Calculated properties

Compound & Case & Method & Remark & Result \\
\hline
amorphous In-Ga oxide (In:Ga = 1:5) & Ga atom (neighbours O at 1.86, 1.89, 1.91, 2.03 and 2.08 Å; nearest metal Ga at 3.03 Å; 2.99 Å from the defect) at an O vacancy (charge +2; the missing O was bonded to 3 Ga; nearest metals Ga at 1.9 Å, Ga at 2.2 Å, Ga at 2.8 Å, Ga at 3.0 Å and Ga at 3.3 Å) & r2SCAN ΔSCF & not checked against measurements; a learned potential made the glass; includes a lasting rearrangement of the glass; without the cell's charged background, about 0.2 eV higher per unit of positive charge & ΔE$_{B}$(Ga 2p) with respect to the pristine-film Ga average -0.78 eV \\
arsenic vacancy (V_As) close to the interface of indium-terminated InAs(001) with Al$_{2}$O$_{3}$ & 8.2 Å into the InAs from interface 2, the lower cation-terminated (001) face of InAs against Al2O3, at a site bonded to 4 In & TASK & one site in one model; one charge is only metastable; includes a wider rearrangement of the stack; a charge may be bound only by the small cell; the same calculation in HSE06 missed its lab check & (-2/-3) charge transition level above the VBM of InAs 1.25 eV \\
a-InGaO (In:Ga = 2:1) & In atom (neighbours O at 2.04, 2.06, 2.09, 2.17 and 2.54 Å; nearest metal Ga at 3.10 Å; 2.18 Å from the defect) at an O vacancy (charge +2; the missing O was bonded to 4 In; nearest metals In at 2.1 Å, In at 2.2 Å, In at 2.4 Å, In at 2.7 Å and In at 3.2 Å) & HSE06 on r2SCAN geometries & such values missed their lab check, which had only other elements; a learned potential made the glass; the sign means little, as η is near 1 & ¹¹⁵In NQCC (C_Q) 280 MHz; EFG asymmetry parameter η 0.94 \\
rock-salt magnesium oxide & B at the Mg position next to Na at the Mg position, charge +1, spin 1/2, about C1 symmetry, nucleus: B with 3 O at 1.38 to 1.41 Å and 3 Mg at 2.41 to 2.45 Å, part of the defect, 2.96 Å from the atom with the most spin & HSE06 hybrid DFT & - & ¹¹B nuclear quadrupole coupling eQV_zz/h 3.51 MHz; EFG asymmetry parameter η 0.07; atomic spin population (Voronoi partitioning) -0.001 electrons \\
CoCl$_{2}$* → CoCl* + Cl* on CoSi$_{2}$(111), Si-terminated, 5.4 CH$_{3}$ nm⁻² precoverage & supercell area of 1.12 nm² & harmonic transition-state theory on optB88-vdW//rev-vdW-DF2 & the same calculation in rev-vdW-DF2 missed its lab check on clean surfaces' barriers; the surface itself rearranges; the layer rearranges into a lower form than its reference; the saddle has no imaginary mode on a rigid slab & log10 k$_{fwd}$ (s⁻¹) at 200 °C 7.4; log10 k$_{fwd}$ (s⁻¹) at 300 °C 8.3; log10 k$_{fwd}$ (s⁻¹) at 400 °C 8.9; common logarithm of the rate constant of the back reaction in s⁻¹ per site, at 300 °C and unit coverages 4.2 \\
amorphous In-Zn oxide (In:Zn = 5:1) & O atom (neighbours In at 2.12 Å (which has 6 O), In at 2.19 Å (5 O), In at 2.27 Å (6 O)), defect-free, quenched sample 4, 1 eV broadening, energy scale calibrated to ZnO's measured peak & r2SCAN with a full core hole & such values missed their lab check; a learned potential made the glass & leading-edge position of the O K-edge XAS at σ$_{abs}$ = 0.25 Mb 530.79 eV; centre of gravity of the oxygen K-edge X-ray absorption spectrum over 528–548 eV 537.84 eV; O K-edge XAS peak position (1st of 2 peaks) 532.6 eV; O K-edge absorption peak energy (2nd of 2 peaks) 538.0 eV \\
clean (100) facet of ZrN & ordered monolayer of the amine C8H19N (R-NH2 → RNH2*, R = octyl), 4.77 molecules/nm², 1 per cell & rev-vdW-DF2 & this kind of calculation missed its lab check & SAM thickness (uncoated surface's top atom to molecules' top atom, H atoms excluded) 11.4 Å \\
Pd substituting for W in amorphous Ni$_{55}$W$_{45}$ & averaged over sites & r2SCAN meta-GGA & this method missed its lab check; a learned potential made the glass; only 1 site gave a value; sites were chosen for an easy hop of the host's atom & excess activation energy of vacancy-mediated hopping over W's own (hop barrier difference less vacancy binding) -0.74 eV \\